Calculated properties

With PBE0-D3(BJ) on r2SCAN+rVV10 geometries, we obtain for one H2O molecule in a-SiN:H ([H] = 20 at.%, cell composition Si44N62H26) (at one supercell's bottleneck, with a closest H–H contact of 1.76 Å and its centre 0.76 Å from the nearest atom of the empty host) (remark: not checked against measurements; the glass is a bond-switching model; for the intact gas, which may also react with the glass; the gas reacts beyond the saddle) an ETS − E_gas for permeation (TS: highest point of the easiest path through the glass, gas: free-gas reference state) of 2.57 eV and a diffusion energy barrier ΔE_diff (top of the easiest pathway through the glass, with the lowest-energy site as zero) of 3.43 eV. With r2SCAN+rVV10, we obtain for one CO2 molecule in a-SiC:H with 42 at.% H (modeled as Si40C44H60) (bottleneck aperture in one simulation box, ringed by 9 Si and 9 C atoms, centered 1.19 Å from the closest atom of the empty glass, 1.90 Å C-to-H closest contact) (remark: not checked against measurements; the glass is a bond-switching model; for the intact gas, which may also react with the glass) an ETS − E_gas for permeation (TS: highest point of the easiest path through the glass, gas: free-gas reference state) of 2.14 eV, a diffusion energy barrier ΔE_diff (top of the easiest pathway through the glass, with the lowest-energy site as zero) of 2.01 eV and a change in the permeation barrier due to zero-point motion of 0.04 eV. With rev-vdW-DF2 on r2SCAN+rVV10 geometries, we obtain for one H2 molecule in 7 at.% F-doped silica glass (SiOF) modeled as Si36F8O68 (remark: not checked against measurements; the glass is a bond-switching model) an activation energy for permeation, from the gas phase to the top of the easiest path through the glass (median of 5 cells) of 0.22 eV and a migration barrier from the lowest-energy site to the highest saddle point on the most favorable path through the glass, median across 5 simulation cells of 0.36 eV. With PBE0-D3(BJ) on r2SCAN+rVV10 geometries, we obtain for one He atom in HfSiO4 with an amorphous structure (remark: not checked against measurements; a learned potential made the glass) an activation energy for permeation, from the gas phase to the top of the easiest path through the glass (median of 5 cells) of 0.50 eV and a migration barrier from the lowest-energy site to the highest saddle point on the most favorable path through the glass, median across 5 simulation cells of 0.53 eV. With PBE0-D3(BJ) on r2SCAN+rVV10 geometries, we obtain for one H2 molecule in CH2-bridged OSG (SiCOH) with CH2 at 25% of the bridging sites (modeled as Si32C16O48H32) (bottleneck site of one cell, centred 1.06 Å from the nearest atom of the original gas-free glass, encircled by 9 Si, 3 C and 6 O ring atoms, nearest contact hydrogen to hydrogen at 1.94 Å) (remark: not checked against measurements; the glass is a bond-switching model) an ETS − E_gas for permeation (TS: highest point of the easiest path through the glass, gas: free-gas reference state) of 0.42 eV and a diffusion energy barrier ΔE_diff (top of the easiest pathway through the glass, with the lowest-energy site as zero) of 0.56 eV. Calculations on one NH3 molecule in hydrogenated amorphous silicon carbon nitride (SiCN:H) with 39 at.% H (model composition Si36N22C28H54) (at one supercell's bottleneck, with a closest H–H contact of 1.65 Å and its centre 1.88 Å from the nearest atom of the empty host) with r2SCAN on r2SCAN+rVV10 geometries (remark: not checked against measurements; the glass is a bond-switching model; a lower path may be missing) yield an ETS − E_gas for permeation (TS: highest point of the easiest path through the glass, gas: free-gas reference state) of 0.33 eV and a diffusion energy barrier ΔE_diff (top of the easiest pathway through the glass, with the lowest-energy site as zero) of 1.40 eV. With r2SCAN+rVV10, we obtain for one Ne atom in amorphous TiO2 (at one cell's bottleneck, in a ring of 4 Ti and 4 O atoms, centred 0.99 Å from the nearest atom of the undisturbed glass, closest contact Ne to O 2.19 Å) (remark: not checked against measurements; a learned potential made the glass; bonds of the glass change) an ETS − E_gas for permeation (TS: highest point of the easiest path through the glass, gas: free-gas reference state) of 2.37 eV, a diffusion energy barrier ΔE_diff (top of the easiest pathway through the glass, with the lowest-energy site as zero) of 2.26 eV and a change in the permeation barrier due to zero-point motion of 0.04 eV. With r2SCAN+rVV10, we obtain for one H2O molecule in amorphous SiO2 (at one cell's bottleneck, centred 2.48 Å from the nearest atom of the undisturbed glass, closest contact H to O 1.86 Å) (remark: this method missed its lab check on average over such films; a learned potential made the glass; the gas only turns or shifts at the saddle; the barrier is only a lower bound for its path; one of the path's saddles is unconfirmed, so the barrier may be too low; the top is approximate, as no saddle converged) an ETS − E_gas for permeation (TS: highest point of the easiest path through the glass, gas: free-gas reference state) of -0.22 eV, a diffusion energy barrier ΔE_diff (top of the easiest pathway through the glass, with the lowest-energy site as zero) of 0.31 eV and a change in the permeation barrier due to zero-point motion of 0.08 eV. Calculations on one Ar atom in carbon-doped oxide (SiCOH) with one CH3 per Si (amorphous Si22C22O33H66 model) (diffusion bottleneck in a single cell, its center 1.66 Å from the closest atom of the guest-free glass, closest contact d(Ar–H) = 2.53 Å) with r2SCAN on r2SCAN+rVV10 geometries (remark: not checked against measurements; the glass is a bond-switching model; the gas only turns or shifts at the saddle; one of the path's saddles is unconfirmed, so the barrier may be too low) yield an ETS − E_gas for permeation (TS: highest point of the easiest path through the glass, gas: free-gas reference state) of 0.44 eV and a diffusion energy barrier ΔE_diff (top of the easiest pathway through the glass, with the lowest-energy site as zero) of 0.43 eV. With PBE0-D3(BJ) on r2SCAN+rVV10 geometries, we obtain for one H2 molecule in Si4O5N2 with an amorphous structure (remark: not checked against measurements; a learned potential made the glass; in some cells the top is approximate, as no saddle converged) an activation energy for permeation, from the gas phase to the top of the easiest path through the glass (median of 5 cells) of 0.55 eV and a migration barrier from the lowest-energy site to the highest saddle point on the most favorable path through the glass, median across 5 simulation cells of 0.71 eV. Calculations on one Ne atom in hydrogenated amorphous carbon (a-C:H) with 36% H (modelled as C96H54) (at one cell's bottleneck, in a ring of 27 C atoms, centred 1.46 Å from the nearest atom of the undisturbed glass, closest contact Ne to H 1.97 Å) with rev-vdW-DF2 on r2SCAN+rVV10 geometries (remark: not checked against measurements; the glass is a bond-switching model) yield an ETS − E_gas for permeation (TS: highest point of the easiest path through the glass, gas: free-gas reference state) of 0.91 eV and a diffusion energy barrier ΔE_diff (top of the easiest pathway through the glass, with the lowest-energy site as zero) of 0.88 eV. With r2SCAN on r2SCAN+rVV10 geometries, we obtain for one H2 molecule in Si3N4 with an amorphous structure (diffusion bottleneck in a single cell, its center 1.38 Å from the closest atom of the guest-free glass, closest contact d(H–N) = 1.92 Å) (remark: not checked against measurements; a learned potential made the glass; for the intact gas, which may also react with the glass; the gas reacts beyond the saddle) an ETS − E_gas for permeation (TS: highest point of the easiest path through the glass, gas: free-gas reference state) of 2.81 eV and a diffusion energy barrier ΔE_diff (top of the easiest pathway through the glass, with the lowest-energy site as zero) of 2.63 eV.